Relaxed structures from a DFT study of a free-standing (011) film of 8 cation layers cut from polar orthorhombic (Pca21) ZrO2; polar axis c, with 1 × (O replaced by 2 F) on each face per 38 Å² cell, faces named by its polarization as cut

They can include metastable forms, forms that only their symmetry keeps from distorting, and reference structures, such as a clean host or a free molecule. Many lattices were held, and may come from another functional. Learned potentials proposed many of the starting structures, and made any amorphous part.

A film (4 F, 30 O and 16 Zr atoms), relaxed in r2SCAN+rVV10:
50
Lattice="5.2732 0 0 0 7.1749 0 0 0 30.4" pbc="T T F"
F 0.087 6.787 7.014
Zr 0.377 0.142 8.831
O 1.61 1.812 8.765
O 4.338 1.797 8.754
F 3.833 4.628 9.051
O 1.166 5.311 9.118
Zr 0.394 3.406 9.246
Zr 3.061 1.708 10.367
O 4.249 6.948 10.377
O 1.628 0.118 10.666
Zr 2.644 5.453 10.674
O 1.913 3.436 10.797
O 4.647 3.052 10.915
O 3.941 5.217 12.342
O 3.545 1.235 12.404
O 1.323 5.422 12.399
Zr 0.003 7.108 12.365
Zr 0.322 3.598 12.666
O 0.931 1.634 12.866
Zr 2.685 1.642 14.211
O 1.85 3.553 14.163
Zr 2.95 5.301 14.228
O 4.411 3.461 14.285
O 4.559 6.817 14.267
O 1.892 6.97 14.559
O 3.832 1.593 15.996
O 1.175 1.717 16.015
O 3.721 5.206 16.146
Zr 5.264 3.393 16.238
O 1.036 5.123 16.205
Zr 0.164 7.029 16.162
Zr 2.727 1.599 17.724
O 1.748 7.021 17.698
Zr 2.496 5.096 17.796
O 4.142 3.374 17.918
O 4.365 0.006 17.973
O 1.513 3.289 17.999
O 3.511 5.18 19.644
O 0.846 5.316 19.601
O 3.455 1.711 19.729
Zr 4.873 3.382 19.975
Zr 4.698 7.031 19.99
O 0.699 1.467 20.147
Zr 2.147 5.201 21.194
O 3.155 7.023 21.401
Zr 2.231 1.851 21.516
O 3.482 3.529 21.529
O 0.947 3.558 21.526
F 0.559 6.487 21.82
F 2.033 1.508 23.386
